First-principles data

Compound & Symmetry & System & Theory & Result \\
\hline
Hf6Ni2CO & C2/m & - & DFT (r2SCAN) & N(E) within ~0.4 eV of EF 0.491 states/eV per atom; mixing enthalpy with respect to Cmcm Hf3NiC and Cmcm Hf3NiO -26.26 meV atom⁻¹ \\
Cu2GeSe3 & Cm & phosphorus replacing germanium (PGe), 1 in 5 & SG4 & N(E) within ~0.4 eV of EF 0.252 states/eV per atom \\
Ga5Al7 & C2/m & neutral aluminum monovacancy (VAl) (next to 8 Al and 4 Ga), 36-atom cell & DFT (r2SCAN) & N(E) within ~0.4 eV of EF 0.356 states/eV per atom \\
Ca2IrRhGe4 & Amm2 & aluminum replacing germanium (AlGe) (next to 1 Ge, 2 Ir and 1 Rh), 1 in 16 & r²SCAN+SOC & N(E) within ~0.4 eV of EF 0.386 states/eV per atom \\